formula & symmetry & functional & result & lab value \\
\hline
Y2O2ClBr & P4mm & PBEsol & second-order elastic constant C13 29.07 GPa; second-order elastic constant C33 15.29 GPa; second-order elastic constant C44 24.58 GPa; ν_H 0.213; polycrystalline longitudinal sound velocity 3.761 km s⁻¹; polycrystalline transverse sound velocity 2.271 km s⁻¹ & - \\
AlPO4 & I-4 & r2SCAN & Voigt–Reuss–Hill shear modulus 23.97 GPa; Young's modulus (Voigt–Reuss–Hill average) 54.08 GPa; second-order elastic constant C11 72.62 GPa; second-order elastic constant C12 -26.62 GPa; second-order elastic constant C13 17.77 GPa & AlPO4 (α-quartz type, P3121): shear modulus = 33.02 GPa (298 K, Hill average from single-crystal constants, ultrasonic pulse) \\